When MgCu2TiO4 [C2/m] (+3% biaxial strain in the (100) plane) is calculated with PET-MAD-S 1.6 (machine-learned potential), the elastic strain energy is 13.82 meV/atom and the mean in-plane normal stress in the tension-positive convention is 6.216 GPa.

We ran PBEsol on ZrSiC2 [R3m, #160] (uniaxially strained by +0.75% along [0001]) and found that its elastic strain energy is 0.726 meV/atom and its uniaxial normal stress (compression negative) is 2.337 GPa.

We ran PET-OMAD-S (machine-learned potential) on GaVC2 [Cm] (+4.5% biaxial strain in the (001) plane) and found that its elastic strain energy is 35.80 meV/atom and its mean in-plane normal stress in the tension-positive convention is 10.45 GPa.

We ran PET-OMat-S (machine-learned potential) on lithium scandium tetrafluoride [R-3m, #166] (sheared by +1.5% between the [0001] and [1-100] axes) and found that its elastic strain energy is 0.215 meV/atom and its shear component of the stress tensor is 0.433 GPa.

When cobalt metal [Fm-3m, #225] (uniaxially strained by -1.5% along [110]) is calculated with PET-OMat-S (machine-learned potential), the elastic strain energy is 2.085 meV/atom and the uniaxial normal stress (compression negative) is -4.185 GPa.

When TiAl2Ba3O8 [Cm, #8] (-0.5% equibiaxial strain in (001)) is calculated with MACE-MPA-0 (machine-learned potential), the elastic strain energy is 0.287 meV/atom and the mean in-plane normal stress in the tension-positive convention is -0.586 GPa.

We ran PET-OMat-S (machine-learned potential) on WAl4 [Cm] (+0.5% biaxial strain in the (010) plane) and found that its elastic strain energy is 0.630 meV/atom and its mean in-plane normal stress in the tension-positive convention is 1.240 GPa.

We ran r²SCAN+D3(BJ) on Ca2H2ClBr [P4mm, #99] (-1% equibiaxial strain in (001)) and found that its elastic strain energy is 0.850 meV/atom and its mean in-plane normal stress in the tension-positive convention is -0.718 GPa.

When a sheet of InGaS2 (+2% biaxial strain in its plane) is calculated with PBEsol, the elastic strain energy is 6.053 meV/atom and the mean in-plane stress (σ_xx + σ_yy)/2 (negative in compression) is 1.683 N/m.

We ran PET-OMat-S (machine-learned potential) on W6Nb [Fmmm, #69] (uniaxially strained by +0.5% along [001]) and found that its elastic strain energy is 0.364 meV/atom and its uniaxial normal stress (compression negative) is 1.473 GPa.

When 15R-ZnS [R3m] (-0.5% uniaxial strain along [1-100]) is calculated with PBE, the elastic strain energy is 0.182 meV/atom and the uniaxial normal stress (compression negative) is -0.444 GPa.

When NbHfPb2O6 [P4/mmm, #123] (sheared by +4.5% between the [110] and [001] axes) is calculated with CHGNet 0.3.0 (machine-learned potential), the elastic strain energy is 2.701 meV/atom and the shear component of the stress tensor is 1.543 GPa.

When Hg3Cd3MgTe7 [R3m, #160] (+1% equibiaxial strain in (0001)) is calculated with PBEsol, the elastic strain energy is 1.425 meV/atom and the mean in-plane normal stress in the tension-positive convention is 0.706 GPa.

When Li4Cu2GeSb [P-4m2] (+3.6% biaxial strain in the (100) plane, other dimensions held) is calculated with MACE-MPA-0 (machine-learned potential), the elastic strain energy is 15.56 meV/atom and the mean in-plane normal stress in the tension-positive convention is 4.278 GPa.

We ran PBE on titanium monosilicide [Cmmm, #65] (+2% equibiaxial strain in (100)) (remark: doubtful) and found that its elastic strain energy is 5.952 meV/atom.

When WZ indium monophosphide (uniaxial strain ∥ [0001]: +4.5%, transverse dimensions constant) is calculated with PET-OMat-S (machine-learned potential), the elastic strain energy is 18.68 meV/atom and the uniaxial normal stress (compression negative) is 4.801 GPa.